Calculated properties

Q: What does DFT-r2SCAN give for ScNi$_9$Ge$_2$ (P4/mmm, no. 123)?
A: The computed E$_{gap}$ is 0.0 eV.

Q: What does DFT-r2SCAN give for Sc$_4$PdCu$_2$In (R$\bar{3}$m, no. 166)?
A: The ε$_2$ at 0.5 eV excluding the intraband (Drude) term is 59, the ε$_2$ at 0.75 eV excluding the intraband (Drude) term is 30, the ε$_2$ at 1 eV excluding the intraband (Drude) term is 18, the ε$_2$ at 1.25 eV excluding the intraband (Drude) term is 13, the ε$_2$ at 1.5 eV excluding the intraband (Drude) term is 11 and the ε$_2$ at 2 eV excluding the intraband (Drude) term is 10.